When Ni1 Si1(2 0 1) (#62) (outer planes as cut: Si/Si/Ni/Si at depths of 0.0/0.3/0.6/0.8 Å, axes: 5.2 × 3.4 × 5.6 Å) is calculated with RPBE//rev-vdW-DF2 (remark: not checked against measurements), the surface energy (at mid-range chemical potentials) is 1.75 J m-2.

When Ni1 Si2(3 1 0) (#225) is calculated with rev-vdW-DF2 (remark: not checked against measurements; in this method the crystal is unstable against its neighbouring phases), the surface energy is 1.49 J m-2.

We ran LDA on r²SCAN+rVV10 geometries on a freestanding (0001)-oriented film of wurtzite GaN (P63mc, 2 cation layers thick) (2×2 cell, with 3 × (OH⁻ added on the positive face and H⁺ added on the negative face) per 35 Å² cell) (remark: not checked against measurements) and found that its surface energy (mean of both faces, relative to the crystal and free H2O at 0 K) is 0.10 J m-2 and its energy relative to bulk wurtzite (P63mc) and isolated H2O at 0 K is 54.1 meV per cation.

When an unsupported (111) nanosheet comprising 5 cationic layers of orthorhombic Pbcn-ZrO2 (indexed on a 5.0 × 5.6 × 5.2 Å cell, bare) is calculated with r²SCAN on r²SCAN+rVV10 geometries (remark: not checked against measurements; the Pbcn crystal isn't quite a minimum; it may have no barrier to the lower form; only metastable), the surface energy (mean of both faces) is 1.32 J m-2, the relative energy with the bulk monoclinic (P21/c) phase set to zero is 523.9 meV per cation and the absolute vacuum-level difference between the two surfaces is 0.01 eV.

We ran r²SCAN on r²SCAN+rVV10 geometries on a self-supporting (100)-cut sheet of tetragonal anatase (I41/amd) TiO2 made up of 8 layers of cations (2×1 cell, with 4 H2O taken up on each face per 72 Å² cell) (remark: the same calculation in r2SCAN+rVV10 missed its lab check) and found that its surface energy (mean of both faces, relative to the crystal and free H2O at 0 K) is -0.09 J m-2 and its energy of adsorption on the initially bare film, per H2O (negative when energetically favoured) is -0.977 eV.

When a vacuum-separated HfO2 (010) slab containing 6 cation layers and constructed from the monoclinic structure (space group P21/c) (with 1 × (O replaced by 2 Cl) on each face per 26 Å² cell) is calculated with LDA on r²SCAN+rVV10 geometries (remark: not checked against measurements), the surface energy (mean of both faces, relative to the crystal and free HCl and H2O at 0 K) is 1.26 J m-2, the energy above the monoclinic bulk (space group P21/c), with HCl and H2O referenced to the free molecules at 0 K is 344.9 meV per cation, the surface reaction energy for HCl on the bare film, per O swapped for 2 Cl with H2O eliminated (negative if downhill) is -0.781 eV and the absolute vacuum-level difference between the two surfaces is 0.01 eV.

We ran one-shot HSE06 on r²SCAN+rVV10 orbitals and geometries on a vacuum-separated Hf0.5Zr0.5O2 (001) slab containing 6 cation layers and constructed from the monoclinic structure (space group P21/c) (Hf and Zr in alternate planes, with 1 × (O replaced by NH) on each face per 27 Å² cell) (remark: not checked against measurements) and found that its surface energy (mean of both faces, relative to the crystal and free NH3 and H2O at 0 K) is 2.17 J m-2, its energy above the monoclinic bulk (space group P21/c), with NH3 and H2O referenced to the free molecules at 0 K is 602.1 meV per cation, its E(parent bulk) − E(monoclinic P21/c bulk) is 0.1 meV per cation and its ΔE per O → NH substitution vs. the bare slab (NH3 in, H2O out, negative if favorable) is 1.050 eV.

When a free-standing (0001) film of 4 cation layers cut from wurtzite (P63mc) AlN (2×2 cell, with 3 × (F⁻ added on the positive face and H⁺ added on the negative face) per 33 Å² cell) is calculated with one-shot HSE06 on r²SCAN+rVV10 orbitals and geometries (remark: not checked against measurements), the surface energy (mean of both faces, relative to the crystal and free HF at 0 K) is -0.05 J m-2 and the energy relative to bulk wurtzite (P63mc) and isolated HF at 0 K is -13.2 meV per cation.

We ran PBEsol on r²SCAN+rVV10 geometries on a free-standing (010) film of 7 cation layers cut from β (C2/m) Ga2O3 (indexed on a 12.2 × 3.0 × 5.8 Å cell, bare) (remark: not checked against measurements; it may have no barrier to the lower form; only metastable) and found that its surface energy (mean of both faces) is 1.54 J m-2, its energy relative to the bulk β (C2/m) phase is 473.6 meV per cation and its absolute vacuum-level difference between the two surfaces is 0.19 eV.

When the (101) surface of NbAl3 (I4/mmm) (outer planes as cut: Nb/Al/Al/Al at depths of 0.0/0.9/1.8/2.6 Å, axes: 3.8 × 3.8 × 8.6 Å) is calculated with RPBE//rev-vdW-DF2 (remark: not checked against measurements), the surface energy (at mid-range chemical potentials) is 2.97 J m-2.

When a free-standing (10-10) film of 6 cation layers cut from wurtzite (P63mc) ZnO (2×1 cell, with 2 HF taken up on each face per 34 Å² cell) is calculated with r²SCAN on r²SCAN+rVV10 geometries (remark: not checked against measurements), the surface energy (mean of both faces, relative to the crystal and free HF at 0 K) is -0.33 J m-2, the energy relative to bulk wurtzite (P63mc) and isolated HF at 0 K is -56.9 meV per cation and the energy of adsorption on the initially bare film, per HF (negative when energetically favoured) is -1.513 eV.

When Al3 Ti1(1 0 1) (#139) (outer planes as cut: Al/Al/Ti/Al at depths of 0.0/0.9/1.8/2.6 Å, axes: 3.8 × 3.8 × 8.6 Å) is calculated with RPBE//rev-vdW-DF2 (remark: not checked against measurements), the surface energy (at mid-range chemical potentials) is 1.48 J m-2.

When the (3 2 -1) surface of MoSi2 (C11b structure, unreconstructed, vicinal to (110), lowest-energy edge termination in PBEsol at midway chemical potentials, whose least coordinated atom is Si with 5 neighbours, stoichiometric) is calculated with LDA on rescaled PBEsol geometries (remark: not checked against measurements), the surface energy is 2.64 J m-2.

We ran RPBE//rev-vdW-DF2 on Al3 Ta1(1 0 1) (#139) (outer planes as cut: Al/Ta/Al/Al at depths of 0.0/0.9/1.8/2.6 Å, axes: 3.8 × 3.8 × 8.6 Å) (remark: not checked against measurements) and found that its surface energy (at mid-range chemical potentials) is 2.22 J m-2.

We ran LDA on r²SCAN+rVV10 geometries on a (100) slab in vacuum with 6 cation layers cleaved from bulk θ-Al2O3 (space group C2/m) (indexed on a 11.8 × 2.9 × 5.6 Å cell, in-plane lattice relaxed, with areas as cut, bare) (remark: not checked against measurements) and found that its surface energy (mean of both faces) is 0.87 J m-2, its energy relative to the bulk α (corundum, R-3c) phase is 275.8 meV per cation, its energy of the crystal that it was cut from relative to the bulk α (corundum, R-3c) phase is 127.8 meV per cation and its absolute vacuum-level difference between the two surfaces is 0.00 eV.

When Al1 Cu1(1 1 1) (#12) (outer planes as cut: Al2/Cu/AlCu/Cu at depths of 0.0/0.8/1.1/1.4 Å, axes: 12.1 × 4.1 × 6.9 Å) is calculated with r²SCAN+rVV10//rev-vdW-DF2 (remark: not checked against measurements), the surface energy (at mid-range chemical potentials) is 1.99 J m-2.

When the (101) surface of TiSi2 (Fddd) (axes: 4.8 × 8.3 × 8.5 Å) is calculated with r²SCAN+rVV10//rev-vdW-DF2 (remark: not checked against measurements), the surface energy is 2.15 J m-2.

When a freestanding MgO thin film with (110) surfaces and 10 cation layers derived from the Fm-3m rocksalt structure (2×2 cell, with 7 H2O taken up on each face per 50 Å² cell) is calculated with LDA on r²SCAN+rVV10 geometries (remark: the same calculation in r2SCAN+rVV10 missed its lab check), the surface energy (mean of both faces, relative to the crystal and free H2O at 0 K) is -1.81 J m-2 and the energy of adsorption on the initially bare film, per H2O (negative when energetically favoured) is -1.926 eV.

We ran RPBE//rev-vdW-DF2 on Al2 Pt1(1 0 0) (#225) (outer planes as cut: Pt/Al2/Pt/Al2 at depths of 0.0/1.5/3.0/4.4 Å) (remark: not checked against measurements) and found that its surface energy (at mid-range chemical potentials) is 1.64 J m-2.